Computed values

According to r²SCAN+rVV10, TaNbCCl2 in No. 156 has a crystal density of 7.00 g/cm3, an energy of cohesion of 6.29 eV atom⁻¹ and a DOS(EF) of 0.324 per eV per atom.
At the r²SCAN level, Cu8P in No. 63 shows an energy of cohesion of 3.83 eV atom⁻¹ and a DOS(EF) of 0.276 per eV per atom.
At the r²SCAN+U level, Ca2MgMoO6 in No. 14 shows a V/N of 11.5 Å^3/atom.
According to rev-vdW-DF2, BaCdTlH in No. 129 has a crystal density of 7.44 g/cm3, a signed distance to the hull of all other phases (positive above) of 41 meV atom⁻¹ and a DOS(EF) of 0.49 per eV per atom.
At the r²SCAN level, Ca3Cu4Ge in No. 140 shows a magnetic moment of 0.00 μB per atom.
According to r²SCAN, NaLaCu2As2 in No. 58 has a K0 of 69 GPa.
According to r²SCAN, of the electrons alone, bismuth sulfobromide in No. 12 has a birefringence Δn of 0.631 and a refractive index (RI) of 2.676.
At the r²SCAN level, RbF in F-43m shows a magnetic moment of 0.00 μB per atom.
According to GGA-PBEsol, La2Ni2I in No. 40 has a V/N of 25.0 Å^3/atom.
According to DD-r²SCANH with spin-orbit coupling, Cs4GeI3Br3 in R3c has a calculated E_gap of 5.29 eV.
According to r²SCAN with independent particles and HSE06's gap, Sr4Al6O11Te in Cm has an ε∞ (IPA) of 3.16, an Abbe coefficient of 17.9, a spread of the absorption onset energy E_onset between polarisations of 0.00 eV and an α(589 nm) of 0.00 per μm.
At the optB86b-vdW level, Ge2Sb2Se3S2 in No. 164 shows a V/N of 24.0 Å^3/atom.
At the r²SCAN level, ThSbSe in No. 71 shows a crystal density of 8.12 g/cm3, an energy of cohesion of 5.14 eV atom⁻¹ and a DOS(EF) of 0.106 per eV per atom.
According to r²SCAN+rVV10, Rb3LuP2 in No. 72 has a magnetic moment of 0.00 μB per atom.
According to r²SCAN+D4, BC2N in No. 25 has a formation energy per atom of -0.18 eV atom⁻¹.
According to r²SCAN, V3P in I-4 has a V/N of 12.7 Å^3/atom.